{"formula": "Ba2LaNbO6", "sg": "I4/m", "case": "+1.6% uniaxial strain along [100], other dimensions held", "xc": "r2SCAN+rVV10", "calculated band gap [eV]": 3.55}
{"formula": "HfZr2S2Se4", "sg": "P3m1, no. 156", "case": "pressure: 3 GPa", "xc": "HISS", "calculated band gap [eV]": 1.11}
{"formula": "intermetallic Ba2Y2LiAg3", "sg": "I4mm, no. 107", "case": "uniaxial [001] strain of -0.5%", "xc": "HISS", "calculated band gap [eV]": 0.00}
{"formula": "In2BiPO8", "sg": "Immm, no. 71", "xc": "HSE06", "calculated band gap [eV]": 1.13}
{"formula": "rock-salt NaCl", "sg": "Fm-3m", "lab value": "band gap 8.5 eV (NaCl structure, approximate value)", "xc": "GW (G0W0 from LDA)", "calculated band gap [eV]": 8.10}
{"formula": "InAl3As4 (indium aluminum arsenide)", "sg": "P-43m, no. 215", "case": "uniaxial [001] strain of +1.6%", "xc": "MGGAC", "calculated band gap [eV]": 2.27}
{"formula": "MoGe (molybdenum germanide)", "sg": "Cmcm, no. 63", "xc": "r²SCAN", "calculated band gap [eV]": 0.00}
{"formula": "Mn2GeS4", "sg": "I-42m, no. 121", "xc": "evGW@r2SCAN", "calculated band gap [eV]": 3.45}